Computed values

crystal	space group	theory	result
B2 IrSc	-	r²SCAN	ω_p 3.5 eV; rms electron speed at E_F 0.69 ×10⁶ m/s; Allen–Dynes logarithmically averaged phonon energy 14 meV; ħω̄_2 24 meV; Eliashberg function moment 2∫ω α²F(ω) dω 21 meV²; median phonon energy weighted by α²F(ω)/ω 15 meV
Cu₃AsSe₄	P-43m, #215	r²SCAN	ω_p 2.9 eV; rms electron speed at E_F 0.46 ×10⁶ m/s; total DOS at the Fermi level (both spins) 0.31 per eV per atom; electron-phonon coupling parameter λ_ep 0.32; λ_tr 0.35; λ_tr-weighted median phonon energy 9.9 meV